DFT results

At the r2SCAN level, KInGe2O6 [C2/c, #15] shows a r2SCAN gap without the coupling of 3.26 eV.
At the r2SCAN level, C3H5KN2O5 [Pnnm, #58] shows a r2SCAN gap without the coupling of 3.50 eV.